Simulation summary

Crystal & Symmetry & Theory & Result \\
\hline
ordered GaSe0.75S1.25 & P1 & PET-OMAD-S (machine-learned potential) & volume per atom 22 Å³/atom \\
C4 Mo1 Sn1 W2 & P3m1 & AM05 & formation enthalpy 0.6 eV per atom \\